{"compound": "corundum-type gallia", "system": "wavelength: 589", "method": "HSE06 with independent particles, at 589 nm", "HSE06 refractive index at 589 nm (for photon energies below the direct gap)": 1.91, "refractive-index anisotropy Δn at 589 nm from the HSE06 electronic structure (when below the direct energy gap)": 0.025}
{"compound": "ilmenite-type LN", "system": "wavelength: 589", "method": "HSE06 with independent particles, at 589 nm", "HSE06 refractive index at 589 nm (for photon energies below the direct gap)": 2.07, "refractive-index anisotropy Δn at 589 nm from the HSE06 electronic structure (when below the direct energy gap)": 0.238}
{"compound": "Bi2TiO5", "space_group": "Cmc21", "system": "wavelength: 589", "method": "HSE06 with independent particles, at 589 nm", "HSE06 refractive index at 589 nm (for photon energies below the direct gap)": 2.22, "refractive-index anisotropy Δn at 589 nm from the HSE06 electronic structure (when below the direct energy gap)": 0.019}
{"compound": "tantalum(V) oxide", "space_group": "Pmmn, no. 59", "system": "wavelength: 589", "method": "HSE06 with independent particles, at 589 nm", "HSE06 refractive index at 589 nm (for photon energies below the direct gap)": 2.08, "refractive-index anisotropy Δn at 589 nm from the HSE06 electronic structure (when below the direct energy gap)": 0.270}